orthorhombic Rb₂Ag₂HfS₄ [#21] | r2SCAN meta-GGA | energy of formation: -1.2 eV/atom